With HSE06, we obtain for epsilon-Ti2N (+1.5% [110] uniaxial strain, lateral dimensions fixed) a calculated E_gap of 0.00 eV.